Compound  Symmetry  Case  Functional  Remark  Result
MgZn7Te8  Pm  +2.4% uniaxial strain along [100]  PBEsol  -  longest distance from Mg to its first shell of neighbours 2.769 Å; mean transverse strain -0.673 %
Mg6Zn2Te7Se  Imm2  -1.5% biaxial strain in the (001) plane  PBEsol  -  longest distance from Mg to its first shell of neighbours 3.066 Å; strain normal to the (001) plane 1.141 %
MgZn2O3  Cm  +0.8% uniaxial strain along [100]  PBE  -  longest distance from Mg to its first shell of neighbours 1.999 Å; mean transverse strain -0.264 %
Mg14SiBi  Amm2  -1.5% biaxial strain in the (001) plane  PBE  -  longest distance from Mg to its first shell of neighbours 3.314 Å; strain normal to the (001) plane 1.708 %
MgZnO2  C2  -0.75% uniaxial strain along [010]  PBEsol  -  longest distance from Mg to its first shell of neighbours 1.975 Å; mean transverse strain 0.319 %
clinoenstatite-type magnesium metagermanate  -  at 6 GPa  PBE  -  longest distance from Mg to its first shell of neighbours 2.151 Å; change in volume -4.726 %
MgCd2SnO4  Amm2  -2% uniaxial strain along [010]  r²SCAN+D3(BJ)  -  longest distance from Mg to its first shell of neighbours 2.042 Å; mean transverse strain 0.518 %
Mg4Se3Te  Cm  -1.5% biaxial strain in the (001) plane  PBEsol  -  longest distance from Mg to its first shell of neighbours 2.744 Å; strain normal to the (001) plane 1.669 %
Mg2ZnO3  C2/m  -2% biaxial strain in the (001) plane  PBEsol  -  longest distance from Mg to its first shell of neighbours 2.127 Å; strain normal to the (001) plane 1.483 %
Mg5ZnO6  C2/m  -1.2% biaxial strain in the (001) plane  PBEsol  -  longest distance from Mg to its first shell of neighbours 2.133 Å; strain normal to the (001) plane 0.852 %
Mg2CuO3  Immm  -  PBE  -  longest distance from Mg to its first shell of neighbours 2.122 Å
kotoite-type Mg3B2O6  -  +1.5% biaxial strain in the (010) plane  PBEsol  -  longest distance from Mg to its first shell of neighbours 2.198 Å; strain normal to the (010) plane -0.840 %
Mg3Zn2CdO6  Pm  -0.8% uniaxial strain along [010]  r2SCAN  -  longest distance from Mg to its first shell of neighbours 2.002 Å; mean transverse strain 0.280 %
MgSnZn2O4  C2/m  at 8 GPa  r2SCAN  -  longest distance from Mg to its first shell of neighbours 2.110 Å; change in volume -6.643 %
Mg2Zn3O5  Imm2  -2.25% biaxial strain in the (001) plane  PBEsol  -  longest distance from Mg to its first shell of neighbours 1.964 Å; strain normal to the (001) plane 3.380 %
MgCdW2O8  P2  +1.2% uniaxial strain along [001]  r2SCAN  doubtful  longest distance from Mg to its first shell of neighbours 2.203 Å
SrMg2CO  P3m1  -2.4% biaxial strain in the (10-10) plane  PBEsol  doubtful  longest distance from Mg to its first shell of neighbours 2.268 Å
MgSnO2  P21/m  +0.5% uniaxial strain along [010]  PBEsol  -  longest distance from Mg to its first shell of neighbours 2.018 Å; mean transverse strain -0.098 %
Mg3CdZn4O8  Pm  -1.5% biaxial strain in the (001) plane  PBE  -  longest distance from Mg to its first shell of neighbours 2.034 Å; strain normal to the (001) plane 1.448 %
magnesium metasilicate  Cm  -1.5% biaxial strain in the (100) plane  PBEsol  -  longest distance from Mg to its first shell of neighbours 2.273 Å; strain normal to the (100) plane 4.662 %
orthorhombic magnesium silicon nitride  -  -1% uniaxial strain along [100]  PBE  -  longest distance from Mg to its first shell of neighbours 2.133 Å; mean transverse strain 0.258 %
MgPbZnS3  Imm2  at 4 GPa  PBE  -  longest distance from Mg to its first shell of neighbours 2.806 Å; change in volume -5.623 %
MgPb2S2Se  Immm  -  PBE  -  longest distance from Mg to its first shell of neighbours 2.944 Å
magnesium diselenite  C2/c  +1.2% uniaxial strain along [001]  PBEsol  -  longest distance from Mg to its first shell of neighbours 2.121 Å; mean transverse strain -0.234 %